- titanium orthosilicate in C2221, #20: PBEsol volume 20.5 A^3/atom
- Zn2Mg4S4TeSe in Cm, #8, +1.5% [001]/[010] shear strain: r2SCAN computed energy band gap 3.13 eV
- TlRu2Sc3 in P4/mmm, #123: r2SCAN (remark: without LO-TO splitting) maximum zone-center phonon frequency (no LO-TO splitting) 308 cm⁻¹
- LiIBr2 in P63/mmc, #194, ε_[1-100] = -2%, uniaxial: r2SCAN volume 31.2 A^3/atom
- Ga3Ru2 in I4/mmm, #139: rev-vdW-DF2 computed energy band gap 0.00 eV
- L12 Pt3Mn in Pm-3m, #221, +2% (111) biaxial strain, out-of-plane dimension fixed: r2SCAN (remark: without LO-TO splitting) maximum zone-center phonon frequency (no LO-TO splitting) 193 cm⁻¹
- Cu2ZnSiSe2Te2 in Fmm2, -1% uniaxial strain along [001]: PBEsol lowest ω_opt(Γ) (< 0 if imaginary) 50.17 cm⁻¹
- YHf2Rh3 in P4/mmm: LDA E_form -0.86 eV atom⁻¹
- Pt6MgSi in P4/mmm, #123: MACE-MPA-0 (machine-learned potential) (remark: without LO-TO splitting) maximum zone-center phonon frequency (no LO-TO splitting) 272 cm⁻¹
- Al2ZrO5 in Cmcm: r2SCAN largest O–ligand distance in the first coordination shell 2.244 Å
- LiAg4I5 in R-3m, #166: GFN1-xTB (tight binding) lowest ω_opt(Γ) (< 0 if imaginary) 31.61 cm⁻¹
- Au2SiS3 in Cc, #9: PBEsol+D3(BJ) (remark: doubtful: it includes the strain energy of another functional's geometry) E_form -0.28 eV atom⁻¹